{"formula": "Σ9(114) grain boundary in Cu with S in hole 1 and its tight atom taken out", "xc": "PET-MAD (a learned potential)", "segregation energy normalized by the number of defects [eV]": -0.463, "grain boundary excess volume [Å]": 0.878}
{"formula": "O2 on Rh_ML/Pt(111) (θO = 3/8 ML, O away from the pair)", "xc": "the mean of r²SCAN and BEEF-vdW", "O2 dissociation barrier [eV]": 0.00, "reaction energy for dissociative O2 adsorption [eV]": -3.35, "work function prior to adsorption of O2 [eV]": 6.03}
{"formula": "Sb for Si in plane 1 (site 2, with 2 Ge and 2 Si as neighbours) at a contact of amorphous Ti0.50(Si,Ge)0.50 on Si0.5Ge0.5, sample 11", "xc": "r²SCAN", "volume change on adding the dopant [Å^3]": 10.2, "energy left over after taking out the dopant atom [eV]": 0.00051, "abs(ΔV) remaining after removal of the dopant [Å^3]": 0.027}
{"formula": "O hopping along NH(for O)-Si⁴⁺-CH2(for O) in amorphous SiO2, model A (around 116: Si-O-Si 154° and 141°)", "xc": "HSE06", "reaction energy of the hop [eV]": -1.86, "hopping barrier [eV]": 2.96}
{"formula": "O_ads on (110)-oriented Fe", "xc": "BEEF-vdW (VASP)", "O adsorption energy at 1/4 ML coverage [eV]": -3.17, "ω⊥ of adsorbed O at θ = 1/4 ML [cm-1]": 455}
{"formula": "atomic oxygen on the Al(111) surface following a 10 L O2 exposure at 450 K", "xc": "kinetic Monte Carlo on r²SCAN (our DFT code)", "O coverage [ML]": 0.28}
{"formula": "a Σ13(510) grain boundary in Mo", "xc": "LDA (CP2K, on a learned potential's structure)", "specific resistance γR [fΩ m²]": 0.5467}
{"formula": "Σ3 (110) twist boundary in copper", "xc": "PET-MAD (a learned potential)", "γGB [J/m2]": 0.768, "grain boundary excess volume [Å]": 0.0962}
{"formula": "Sb for Si in the film (site 5, with 6 Ti and 2 Si as neighbours) at a contact of amorphous Ti0.50Si0.50 on Si, sample 23", "xc": "HSE06 with spin–orbit coupling", "segregation energy ΔE_seg vs. bulk [eV]": -0.31, "change in n-type Schottky barrier height [eV]": 0.0537}
{"formula": "Σ = 5 (100) twist boundary in Ir", "xc": "PET-MAD (a learned potential)", "γGB [J/m2]": 1.14, "grain boundary excess volume [Å]": 0.254}
{"formula": "Se substituting for Si in the amorphous Ti0.50(Si,Ge)0.50 contact film on Si0.5Ge0.5 (site 19 with 7 Ti, 1 Ge and 1 Si neighbors, wide sample 2)", "xc": "r²SCAN (VASP, relaxed, force limit: 0.01)", "segregation energy ΔE_seg vs. bulk [eV]": -1.85, "change in n-type Schottky barrier height [eV]": -0.0179, "volume change on adding the dopant [Å^3]": 3.78}
{"formula": "C jump along Ge–Si⁴⁺–O (Ge on the O site) in Si(110)/SiO2 interface model A strained by -0.1% (around 7, Si–O–Si bond angles of 128° and 145°)", "xc": "PET-MAD (a learned potential)", "defect formation energy relative to the atom in c-Si [eV]": -1.04, "reaction energy of the hop [eV]": 4.14}